With G0W0@ωB97X-D3(BJ)//ωB97X-D3(BJ), we obtain for gaseous Ir(hfac)(CO) (name: carbonyl(hexafluoroacetylacetonato)iridium) (remark: not checked against measurements) a binding energy of occupied level 31 counted down from the HOMO, degenerate levels counted once of 34.6 eV and a binding energy of occupied level 32 counted down from the HOMO, degenerate levels counted once of 38.6 eV.